Calculated properties

Ga3Al2P5 (R3m), (11-20) surface, 7.8 Å film / revPBE (remark: doubtful: it includes the strain energy of another functional's geometry) / surface formation energy 0.75 J/m²
intermetallic LiZrTa (#194), (10-10) surface, thickness t = 12.4 Å / PBE / work function Φ 3.32 eV
Li9Al4 (P-1), (110) surface, 8.7 Å film / PBEsol / work function Φ 3.56 eV
Ta3GeSi5, (001) film, about 13 Å thick ({0001} on the underlying hexagonal axes), with Sn for the outermost Si / r2SCAN / work function Φ 4.28 eV
aluminum indium nitride (AlIn3N4) (#215), neutral point defect Al_In, vs. pure elements, 32 atoms/cell / r²SCAN+rVV10 / formation enthalpy -2.67 eV
Cd (elemental cadmium) (#139), (101) surface, thickness t = 13.9 Å / r²SCAN+rVV10 / electronic DOS in a window of about ±0.2 eV centered on the Fermi energy 0.388 states/eV per atom
Al2CS (#156) / MACE-MPA-0+D3(BJ) (machine-learned potential) / Hill shear modulus 54.70 GPa / E_VRH 140.7 GPa / elastic stiffness coefficient c11 240.4 GPa / elastic stiffness coefficient c12 101.5 GPa / elastic stiffness coefficient c13 33.35 GPa / elastic stiffness coefficient c33 190.9 GPa
TaNb2CN2 (#71) / r2SCAN / electronic DOS in a window of about ±0.2 eV centered on the Fermi energy 0.405 states/eV per atom